Simulation summary

Q: What does HSE06 on r2SCAN geometries give for Mg on Ga's site at the Ga core of the 30° Shockley partial in GaSb (space group F-43m) (Burgers vector 1/6⟨112⟩, line along ⟨110⟩, glide plane (111), core structure: glide set, with its core atoms paired along the line, one defect per 17.3 Å of line) (remark: not checked against measurements; includes the potential of a charged line, which depends on the cell; an electronic state is unsure)?
A: The charge transition level ε(+1/-1) at the dislocation core, relative to the bulk VBM is 0.18 eV.

Task: estimate the DFT-r2SCAN result for interstitial F at the Si core of the basal 90° Shockley partial in SiC (space group P63mc) (4H polytype, Burgers vector 1/3⟨1-100⟩, line along ⟨11-20⟩, glide plane (0001), core structure: glide set, with the double-period reconstruction, one defect per 12.3 Å of line) (remark: not checked against measurements).
Answer: charge transition level ε(+1/-1) at the dislocation core, relative to the bulk VBM 1.69 eV and charge transition level ε(+1/-1) in the bulk, relative to the VBM 0.52 eV

Q: What does DFT-r2SCAN give for Mn on Si's site at the Lomer edge dislocation in Si (space group Fd-3m) (Burgers vector 1/2⟨110⟩, line along ⟨110⟩, glide plane (001), core structure: 5/7 ring, one defect per 15.4 Å of line) (remark: not checked against measurements; the crystal between the cell's cores is strongly sheared)?
A: The charge transition level ε(+1/0) in the bulk, relative to the VBM is 0.17 eV and the charge transition level ε(0/-1) in the bulk, relative to the VBM is 0.51 eV.